Calculated properties

Na<sub>2</sub>Rb<sub>2</sub>Te<sub>4</sub>Ti (C222) | PBEsol (remark: doubtful) | mean electronic relative permittivity 4.754 | long-wavelength refractive index (mean over directions) 2.180
Au3SF2 (Immm) | r²SCAN+D3(BJ) | lowest optical phonon at the zone centre (negative if imaginary) -62.01 cm⁻¹
As<sub>2</sub>AuBi<sub>2</sub>Hg (Pm) | r2SCAN (remark: doubtful: this method may have relaxed the cell to another structure than the given one) | lowest optical phonon at the zone centre (negative if imaginary) 33.30 cm⁻¹
Ge<sub>3</sub>Ti<sub>2</sub>Zn (Amm2) | HSE06 | elastic Debye temperature 453.2 K